DFT results

Within r2SCAN, orthorhombic VZr₂NbO₈ (vanadium zirconium niobium oxide) (#35) is found to have a density of states within about 0.4 eV of the Fermi level of 0.259 states/eV per atom, a spin polarisation near the Fermi level of 99.98 % and a largest spin moment on one atom of 1.798 μB.
Within HSE06, trigonal Ti₃Ru₄Ni₂Al₃ intermetallic (#164) (P3̄m1-ordered, unlike-pair fraction 67%) is found to have a density of states within about 0.4 eV of the Fermi level of 0.354 states/eV per atom.